* monoclinic In6MnZr3 (Pm): PET-OMat-S (machine-learned potential) transverse speed of sound in a polycrystal 2.349 km/s, elastic Debye temperature 278.9 K
* CoPS (P21/c), (010) surface, 10.7 Å film: DFT-LDA (remark: doubtful: the gap is so narrow that the bands may be crossed or inverted) calculated band gap 0.08 eV; vs lab value: bulk CoPS (pyrite-type derivative, tetragonal): band gap 0.4 eV (298 K)
* La4LuScO9 (Cm), P substituting for O (site 1 of 9), 1 in 18: MACE-MPA-0 (machine-learned potential) substitution energy 5.48 eV
* tetragonal Al3CoNiPt (P4/mmm), palladium-for-nickel substitution (Pd_Ni), 1/8 substitution: MS1 density of states within about 0.4 eV of the Fermi level 0.409 states/eV per atom
* AuCu2AlS4 (I-42m), Cd substituting for Al, 1 in 4: DFT (PBEsol) density of states within about 0.4 eV of the Fermi level 0.598 states/eV per atom
* Ca2MgZn3 (P63/mmc), Cd substituting for Mg, 1 in 6: DFT-LDA (remark: doubtful: it includes the strain energy of another functional's geometry) substitution energy -0.50 eV
* ZrTiC2 (R-3m), (11-20) surface, 9.5 Å film: r2SCAN meta-GGA work function 3.37 eV
* Sn7Ge2Si5 (R3m): r2SCAN meta-GGA density of states within about 0.4 eV of the Fermi level 0.086 states/eV per atom
* monoclinic Cl2PtTe (P2_1/m), oxygen-for-chlorine substitution (O_Cl) (1-fold site), 1/16 substitution: DFT-LDA (remark: doubtful: the moment doesn't fit the electron count, so bands are partly filled on this k-mesh) calculated widest gap near the Fermi level 0.882 eV, calculated gap between filled and empty levels 0.000 eV
* tetragonal ordered Cd0.8Hg0.2O (I4/m): SevenNet-0 (machine-learned potential) (remark: without LO-TO splitting) highest zone-center phonon frequency 342 cm-1
* I2S2Ti, ultrathin sheet: HSE06 hybrid DFT electron affinity 4.66 eV
* monoclinic Bi3In3SeTe5 (Cm): r2SCAN meta-GGA mean electron effective mass 0.23 m_e
* hexagonal InN2STi4 (P-6m2), neutral titanium vacancy (V_Ti) (site 2 of 2), 32-site supercell: DFT (PBEsol) density of states within about 0.4 eV of the Fermi level 0.465 states/eV per atom
* tetragonal AuC2K (P4/mmm), (1 1 0)-oriented surface, film 9.0 angstroms in thickness: DFT (PBEsol) ionization energy 4.89 eV
* cubic AuNi4S8 (F-43m), neutral nickel on the sulfur site (Ni_S) (4-fold site), supercell size: 26 atoms, reference: pure elements: r2SCAN meta-GGA formation energy 1.64 eV
* trigonal Ca3Ge2In3Pd (P31m): DFT (PBEsol) (remark: doubtful: the k-mesh, or the interpolation on it, may be too coarse) density of states within about 0.4 eV of the Fermi level 0.337 states/eV per atom
* monoclinic Fe2Pd5 (C2/c), (0 0 1)-oriented surface, film 10.5 angstroms in thickness: DFT (PBEsol) work function 4.70 eV
* tetragonal F4Rb2V (I4/mmm), cesium-for-rubidium substitution (Cs_Rb), 1/8 substitution: r2SCAN meta-GGA substitution energy 0.09 eV
* InGaBP3 (Cm): r2SCAN meta-GGA hole mass (harmonic mean over directions) 0.239 m_e
* AgZnGaTe3 (Cm): SCAN (remark: doubtful: the gap is so narrow that the bands may be inverted) hole mass (harmonic mean over directions) 0.106 m_e
* Cu7Al (R-3m), (11-20) surface, 3.9 Å film: DFT (PBEsol) surface energy 1.75 J/m2
* orthorhombic CoGePtSi (Pmc2_1), iron-for-cobalt substitution (Fe_Co), 1/8 substitution: r2SCAN meta-GGA density of states within about 0.4 eV of the Fermi level 0.264 states/eV per atom
* rhombohedral ordered LaTe0.75S0.25 (R-3m): r2SCAN+rVV10 calculated band gap 0.00 eV
* tetragonal ordered Mg2.5Zn0.5Ga2 (P4/mmm), (1 1 0)-oriented surface, film 4.7 angstroms in thickness: DFT-LDA (remark: doubtful: it includes the strain energy of another functional's geometry) surface energy 0.87 J/m2
* orthorhombic ordered Sc0.75Ga0.25N (Pmmm), silicon-for-nitrogen substitution (Si_N) (site 4 of 5), 12.5% Si-doped: r2SCAN meta-GGA (remark: doubtful) net spin moment of the cell 0.111 μB, largest spin moment on one atom 0.038 μB
* ordered spinel Al5LiO8, neutral aluminum on the lithium site (Al_Li), supercell size: 56 atoms, reference: pure elements: DFT-LDA (remark: doubtful: it includes the strain energy of another functional's geometry) formation energy 5.69 eV
* cubic AuNi5Se8 (F-43m), neutral nickel vacancy (V_Ni) (4-fold site), supercell size: 28 atoms, reference: pure elements: r2SCAN meta-GGA formation energy 0.56 eV
* trigonal CaInPd (P31m), neutral hydrogen interstitial defect (H_i), supercell size: 27 atoms, reference: pure elements: DFT-LDA (remark: doubtful: it includes the strain energy of another functional's geometry) formation energy -0.50 eV
* monoclinic Al2FeLiO6 (C2/m), cobalt-for-iron substitution (Co_Fe), 1/5 substitution: N12 (remark: not the ground state; doubtful: it includes the strain energy of another functional's geometry) substitution energy 1.35 eV
* monoclinic AlInS3 (C2/m), ultrathin sheet, number of layers: 1: HSE06+D3 ionization energy 7.67 eV
* tetragonal Al4Ir2NiRu (P4mm), (1 1 0)-oriented surface, film 10.5 angstroms in thickness: SOGGA (remark: doubtful: it includes the strain energy of another functional's geometry) surface energy 2.41 J/m2
* BaFeP (P4/nmm), neutral Ba vacancy, 24-atom cell: PBEsol+DMFT largest lasting moment of a d shell in the paramagnet 0.257 μB, largest instantaneous moment of a d shell 1.709 μB